First-principles data

According to r2SCAN, the CdS(10-10)/In interface has an interface energy of -0.11 J m⁻².
According to r2SCAN, TiN on AlGaN2(10-10) has an interface energy of 1.93 J m⁻².
At the r2SCAN level, HfGe2 on ZnSe(110) shows an interface energy of 0.41 J m⁻².
At the r2SCAN level, Ti2Pd3 on SiGe(110) shows an interface energy of 0.08 J m⁻².
According to r2SCAN, the GaAs(001)/Lu interface has an interface energy of -3.01 J m⁻².
At the r2SCAN level, the H-terminated diamond(110)/LaC2 interface shows an interface energy of 0.03 J m⁻².
At the r2SCAN level, the Cd2SeTe(001)/HfW2 interface shows an interface energy of 0.84 J m⁻².
At the r2SCAN level, the c-BN(110)/NbIr interface shows an interface energy of 3.74 J m⁻².